First-principles data

Task: estimate the mTASK result for HgCdZn2Te4 (P-4m2, No. 115).
Answer: conduction-band effective mass 0.11 m₀

Q: What does HSE06 give for SrCaNCl (P-3m1, No. 164)?
A: The conduction-band effective mass is 0.75 m₀.

Task: estimate the MS1 result for Bi2ScAlO6 (R3, No. 146).
Answer: conduction-band effective mass 0.54 m₀

Q: What does r2SCAN give for SrSnSe2 (Cm, No. 8)?
A: The conduction-band effective mass is 0.23 m₀.